crystal & symmetry & functional & result \\
\hline
Ca$_{2}$HfO$_{4}$ & Pbam, No. 55 & r2SCAN meta-GGA & band gap's slope at 300 K (by vibrations at a fixed lattice) -0.69 meV/K; band gap's zero point shift (by vibrations at a fixed lattice) -504 meV; band gap's shift at 300 K (by vibrations at a fixed lattice) -608 meV \\
Y$_{3}$MnO$_{7}$ & C222$_{1}$, No. 20 & r2SCAN+U and HSE06 & electronic permittivity 5.13; ionic permittivity 13.0; refractive index 2.27; birefringence 0.265; reflectance below the gap 0.150; electronic polarisability 19.2 Å³ per formula unit \\